Computed values

CH3O on Al3Sc(111) with mixed Al/Sc termination, surface cell area 1.16 nm² by rev-vdW-DF2 (remark: not checked against measurements; the surface itself rearranges; at best metastable in rev-vdW-DF2; may be far too high, as forms that rebuild the surface were set aside) -> mean energy of formation per adspecies at a surface density of 12.1 nm⁻², relative to CH4(g), H2O(g) and H2(g) 0.22 eV
half-Heusler AgMgSb by r2SCAN + Boltzmann transport with electron-phonon scattering (remark: this method missed its lab check; without dispersion, so weakly bound layers or chains may lie too far apart) -> electron-phonon resistivity ρe-ph at T = 295 K 33.3 μΩ·cm, electron mean free path λ at 295 K, from the ρλ product and the phonon-limited resistivity 16.0 nm
reaction MoH(NH3)Cp2* → MoHCp2* + NH3* on Mo/N-terminated β-Mo2N(001) by harmonic transition-state theory on optB88-vdW//rev-vdW-DF2 (remark: the same calculation in rev-vdW-DF2 missed its lab check on barriers) -> base-10 logarithm of the forward reaction rate constant in s⁻¹ at 200 °C 8.0, base-10 logarithm of the forward reaction rate constant in s⁻¹ at 300 °C 9.1, base-10 logarithm of the forward reaction rate constant in s⁻¹ at 400 °C 9.8
formation of cyclo[CCHCHCHCHCH]* and OH* from C6H6* and O* on the (321) surface of molybdenum by RPBE//rev-vdW-DF2 (remark: not checked against measurements) -> surface reaction energy ΔE, each adsorbate in its own cell 0.65 eV
aminated monoclinic HfO2(001) with bridging NH2 and OH densities of 3.8 and 3.8 nm⁻², etch step *Hf + *OH + HF(g) + HF(g) → *Hf-F + HF(g) + H2O(g) (HF turning OH into H2O, with a second HF as the proton's relay), 1.06 nm² surface cell by r2SCAN+rVV10 (remark: not checked against measurements; no saddle was found; the surface is metastable, as it has a lower form) -> Ea from the initial state of the path 0.00 eV
amorphous InGaZnO4 with 6.9 OH per nm², surface O atom (bonded to Ga, and to Si of the adsorbate; 0.4 Å below the adsorbate-free surface's top heavy atom; one of 2 alike) beside the adsorbed product of the step O-H* + O-SiHCl2* → (O)2SiHCl* + HCl (earlier: SiHCl3 binds at O-H and loses Cl as HCl), coverage 0.86 per nm² by r2SCAN on r2SCAN+rVV10 geometries (remark: one small patch, and a learned potential made the glass; the surface is metastable, as it has a lower form; the product may have lower forms) -> Bader atomic charge q(O) in the electronic ground state -1.48 e, Bader charge on O in the core-hole state, including the charge of the hole -0.84 e, peak-to-peak variation of the initial-state oxygen 1s shift among like atoms 0.09 eV
an adlayer of cod on Ru(0001), 1.02 nm² cell, cod: 1,5-cyclooctadiene by RPBE//rev-vdW-DF2 (remark: not checked against measurements) -> mean energy of adsorption per adsorbed species at 1.0 nm⁻² (more negative = stronger binding, zero = unbound) -0.11 eV, mean energy of adsorption per adsorbed species at 2.0 nm⁻² (more negative = stronger binding, zero = unbound) 0.17 eV, mean energy of adsorption per adsorbed species at 2.9 nm⁻² (more negative = stronger binding, zero = unbound) 0.45 eV, mean energy of adsorption per adsorbed species at 3.9 nm⁻² (more negative = stronger binding, zero = unbound) 1.12 eV
amorphous Ta2O5 with 4.7 OH/nm², reaction O-H* + MoO2Cl2 → O-MoO2Cl* + HCl at a full inhibitor layer of acetic acid (bound by AcOH + OH* → C2H3O2* + H2O; 3.9 per nm²), less one molecule per cell,, 1.27 nm² supercell by HSE06-D3(BJ)//r2SCAN+rVV10 (remark: not checked against measurements; from a constrained structure, not a true saddle; one patch of a glass that a learned potential made; the slab has a lower form) -> ETS − E(separated reactants) -0.46 eV, activation barrier from the adsorbed state 1.45 eV, change in transition-state energy due to the inhibitor (inhibited − uninhibited, most favorable site on each) 0.92 eV
freestanding (111)-oriented monoclinic ZrO2 (P21/c) thin film with a thickness of 5 cation layers, NH-for-O exchange at a coverage of 4 per 49 Å² on each surface by one-shot HSE06 on r2SCAN+rVV10 orbitals and geometries (remark: not checked against measurements; sensitive to the arrangement of H; the k-mesh can miss a band edge) -> electron affinity measured from the bulk EC to the mean of the two surface vacuum levels 1.02 eV
substitutional Zr on the Ti site at the 180° domain wall lying in the (100) plane of tetragonal PbTiO3, biaxially clamped to SrTiO3 along a and b, defect charge state 0, located at (0.5, 0.5, 0.5) of the paraelectric parent cell, periodic wall area 65 Å² per defect, wall moved without bending by PBEsol on r2SCAN+rVV10 geometries (remark: not checked against measurements) -> ΔE‡ of the domain-wall step through the defect, easier direction 0.227 eV, Ea for the wall step through the defect, harder direction 0.228 eV, overall barrier to wall passage through the defect, lower-barrier direction 0.383 eV, overall energy barrier for the domain wall to pass the defect, harder direction 0.384 eV, barrier to domain-wall motion in the defect-free reference, same wall area 0.317 eV
TaN in P-6m2, free-standing 0.43 nm thick (0001) film, 3 atomic layers, both faces Ta-terminated, 300 K, current along [1-100] by DFT-r2SCAN (remark: not checked against measurements; magnetic here, unlike the bulk, perhaps spuriously; functionals differ widely on its moments) -> ballistic Landauer conductance per width 6.76 G₀/nm, ballistic conductance normalised to cross-sectional area 1.21 ×10¹⁵ S/m², ballistic conductance per area normalized to the bulk value 33.8, relative conductivity σ/σ_bulk (constant-τ approximation, same τ for both) 30.2, majority-spin fraction of the ballistic conductance 26 %
amorphous SiO2 with 4.1 OH/nm², bis(cyclopentadienyl)dimethylhafnium adsorbed on a full inhibitor layer of acetic acid (bound by AcOH + OH* → C2H3O2* + H2O; 3.4 per nm²), surface cell area 1.45 nm², p = 10 Pa by transition-state theory on optB88-vdW//r2SCAN+rVV10 (remark: not checked against measurements; one patch of a glass that a learned potential made; the slab has a lower form; with estimated vibrations) -> log10 of the equilibrium fractional coverage by the intact molecule at 250 °C, ignoring reactions -5.0
oxygen vacancy in an O-rich Mo(110)/m-HfO2(010)/Mo(110) stack (5.6 additional O per nm²), in m-HfO2, 4.4 Å from the outermost atomic plane of the electrode at interface 1, coordinated by 4 Hf, 9.4×10¹³ cm⁻² by DFT-r2SCAN (remark: one site in one model; only its sign was checked against measurements) -> change in electron barrier height, ΔΦB,n (positive = higher EWF) -0.02 eV
gas-phase reaction InH3 + HF → InH2F + H2 by transition-state theory on r2SCAN-D4//PBE0-D3(BJ) (remark: not checked against measurements; the barrier from the reactants' complex may be much higher) -> log10(k_obs/s⁻¹) under pseudo-first-order conditions, 100 Pa co-reactant, 200 °C 4.9, log10(k_obs/s⁻¹) under pseudo-first-order conditions, 100 Pa co-reactant, 300 °C 4.7, log10(k_obs/s⁻¹) under pseudo-first-order conditions, 100 Pa co-reactant, 400 °C 4.6
beta-Si3N4, pair made of C replacing Si and C replacing N, charge 0, spin 1/2, on the N site with 3 Si at a mean 1.73 Å, about Cs symmetry, nucleus: Si with 3 N at 1.72 to 1.75 Å and 1 C at 1.86 Å, 1.86 Å from the atom with the most spin by r2SCAN on HSE06 geometries -> net spin within the atom's Voronoi cell 0.015 electrons
amorphous InGaZnO_x (In/Ga/Zn molar ratio 1/3/2), Ga atom (neighbours O at 1.83, 1.86, 1.98 and 2.01 Å; nearest metal Ga at 2.77 Å; 1.79 Å from the defect) at an O vacancy (charge +1; the missing O was bonded to 1 In and 2 Ga; nearest metals Ga at 1.8 Å, Ga at 1.8 Å, In at 2.5 Å, Ga at 3.0 Å and Zn at 3.2 Å) by LAK on r2SCAN geometries (remark: not checked against measurements; a learned potential made the glass; the isotropic part lacks core polarization; this form is never the stable one in HSE06) -> isotropic average Tr(A)/3 of the ⁶⁹Ga hyperfine tensor 627 MHz, ⁶⁹Ga hyperfine tensor eigenvalue closest to zero 575 MHz, principal value of A(⁶⁹Ga) with the second-largest magnitude 578 MHz, largest-magnitude principal value of the ⁶⁹Ga hyperfine tensor 728 MHz
amorphous In-Ga-O with In:Ga = 2:1, O atom (bonded to 3 In and 1 Ga; 3.86 Å from the defect) at an O vacancy (charge 0; the missing O was bonded to 2 In and 1 Ga; nearest metals In at 1.5 Å, In at 1.8 Å, Ga at 1.9 Å, Ga at 3.5 Å and In at 3.6 Å) by DFT-r2SCAN (remark: such values missed their lab check; a learned potential made the glass) -> nuclear quadrupole coupling constant C_Q of ¹⁷O 3.02 MHz, quadrupole asymmetry parameter η 0.65
initially bare Ag(100), after adsorbing 9.0 Cl per nm², reaction 1/2 Cl2(g) → Cl(surface), 1.33 nm² cell by RPBE//r2SCAN+rVV10 (remark: r2SCAN+rVV10 missed its lab check; a rebuilt layer, which a real surface needn't reach) -> ΔEr averaged over coverage from 0 to this value -1.05 eV, coverage-averaged reaction energy, 6.0 nm⁻² → this coverage -0.49 eV
C_S substitution with a neighbouring V_S on the far side of free-standing 1L 2H-MoS2 by DFT-HSE06 (remark: not checked against measurements) -> Eb for neutral pair from neutral constituents (positive means attraction) 1.32 eV
gaseous Si(NCO)2, name: bis(isocyanato)silicon by r2SCAN-D4//ωB97X-D3(BJ) (remark: not checked against measurements) -> vertical ionisation energy (VIE) 9.28 eV, adiabatic ionization energy (AIE) 8.85 eV, VEA 1.12 eV, electron affinity E(optimized neutral) − E(optimized anion) 1.37 eV, vertical detachment energy of the anion 1.62 eV
Si(100)-(2×1), with one OH and one H on each dimer, and every OH on the same side of the row, reaction O-H* + MoO2Cl2 → O-MoO2Cl* + HCl at a full inhibitor layer of (dimethylamino)trimethylsilane (bound by SiMe3(NMe2) + H* → SiC3H9* + C2H7N; 3.4 per nm²), less one molecule per cell,, 1.18 nm² cell, gas at 10 Pa by transition-state theory on rev-vdW-DF2//r2SCAN+rVV10 (remark: not checked against measurements; an unconfirmed saddle; with estimated vibrations) -> activation energy for reaction out of the adsorbed state from the Arrhenius equation at 400 °C 0.83 eV, log10[k(400 °C)/s⁻¹] for the adsorbed precursor state reacting 7.0, log10 of the probability of reaction per gas-surface collision at 400 °C -6.3
amorphous InGaZnO_x (In/Ga/Zn molar ratio 2/2/1), O atom (bonded to 1 In and 2 Ga at 1.80 to 2.19 Å), pristine structure from quench run 5 by DFT-r2SCAN (remark: such values missed their lab check; a learned potential made the glass) -> nuclear quadrupole coupling constant C_Q of ¹⁷O 5.11 MHz, quadrupole asymmetry parameter η 0.64
dissociation of adsorbed SiHCl into SiH* and Cl* on Si-terminated Mo3Si(110) by optB88-vdW//rev-vdW-DF2 (remark: not checked against measurements) -> surface reaction energy ΔE, each adsorbate in its own cell 0.05 eV
amorphous Ga2O3, reaction Ga-O + H2O → Ga-OH + H-O of one molecule with one Ga-O bond, at one 1.84 Å bond picked as typical, with the attacked Ga bonded to 5 O, and the leaving O to 3 Ga at angles of 99° and 129° to the bond, in the product by r2SCAN+rVV10 (remark: a learned potential made the glass; other bonds change too; the attacked bond doesn't fully break) -> q_Bader(attacked Ga) 1.98 e, Bader charge of the leaving oxygen -1.29 e, atoms-in-molecules (AIM) net charge of the molecule's oxygen -1.30 e, q_Bader(transferred H) 0.62 e
SiCl4 on Si-terminated h-MoSi2(10-11) by optB88-vdW//rev-vdW-DF2 (remark: the same calculation in rev-vdW-DF2 missed its lab check on binding energies) -> Gibbs adsorption energy within the harmonic approximation at 200 °C and 10 Pa 0.64 eV, Gibbs adsorption energy within the harmonic approximation at 300 °C and 10 Pa 0.87 eV, Gibbs adsorption energy within the harmonic approximation at 400 °C and 10 Pa 1.09 eV
W(110) (clean surface), reaction Hf(NMe2)4 → C8H23HfN4* + H* (by C-H scission; Hf(NMe2)4 = tetrakis(dimethylamido)hafnium) at a full inhibitor layer of acetic acid (bound by AcOH → C2H3O2* + ½ H2; 7.4 per nm²), less one molecule per cell,, 1.48 nm² supercell by r2SCAN+rVV10 (remark: not checked against measurements; a product has no bond to the surface, and might desorb) -> reaction energy before product desorption, relative to the separated reactants 0.87 eV
4H-SiC, Pt replacing Si, hexagonal Si site, spin moment 1 μB in charge state +1 and 2 μB in charge state 0 by HISS (remark: the spin is unsure) -> mass-weighted atomic displacement between the relaxed +1 and 0 charge states 0.85 amu^½ Å, ΔR_max between charge states +1 and 0 0.08 Å
nitrogen-on-oxygen substitutional defect in amorphous indium-gallium-zinc oxide (In:Ga:Zn molar ratio of 2:1:2), at an O site with original Zn–O bonds of 1.93 and 1.93 Å and In–O bonds of 2.16 and 2.22 Å, EF at the CBM, referenced to ½N2 and ½O2 by DFT-r2SCAN (remark: a learned potential made the glass; not checked against measurements, and a related check on crystals missed; one site in one model) -> ΔEf (charge +1) 5.68 eV, ΔEf (charge -1) 4.20 eV
O vacancy–F complex near the amorphous Al2O3/bixbyite In2O3(001) interface, 0.1 Å into the a-Al2O3 from interface 1 by HISS (remark: one site in one model; shallow levels aren't counted) -> q (stable for all EF in the bixbyite In2O3 gap) 1 e
CH3CH(CH3)CH3* -> CH3CH(CH2)CH3* + H* on γ-TiAl(110) with Al termination by rev-vdW-DF2 (remark: this method missed its lab check) -> forward barrier Ea,fwd, referenced to the adsorbed reactant 1.55 eV, saddle-point energy with respect to the gaseous reactant 1.22 eV
P4mm PbTiO3(001) slab between two SrO-terminated SrRuO3(001) electrodes held at the same potential, thickness 17 cation planes, terminated by TiO2, in-plane biaxial strain -1%, SrRuO3 in the cubic perovskite structure strained to match the ferroelectric, abrupt junctions, single-domain state by r2SCAN+rVV10 (remark: not checked against measurements; sensitive to spin; carriers spilled into the film in r2SCAN+rVV10, so barriers and fields reflect a pinned band edge, not the interface) -> out-of-plane internal field E_int in the film (positive if parallel to the polarization) -5.5 MV/cm
SiMe3F adsorbed on bare anatase TiO2(101), coverage 0.86 per nm², reacted: split into SiC3H9 (on O) and F (on Ti), 1 Si-F bond opened by HSE06-D3//r2SCAN+rVV10 (remark: not checked against measurements; other products may be lower) -> E_ads for reactive adsorption from the gas phase (negative if exothermic) -1.32 eV